First-principles data

Mo5Si3 in I4/mcm, Mo on Si's site paired with one Si vacancy by r2SCAN + transition-state theory with r2SCAN vibrations (remark: this method missed its lab check on diffusion in compounds) => log10 of the defect diffusion coefficient along the c axis in cm²/s at 300 °C -34.3
CuAl<sub>2</sub> intermetallic in I4/mcm, aluminum-on-copper-site plus copper monovacancy pair by r2SCAN + transition-state theory with r2SCAN vibrations (remark: this method missed its lab check on diffusion in compounds) => lg D of the defect itself, ⊥ c, 300 °C, D in cm² s⁻¹ -15.3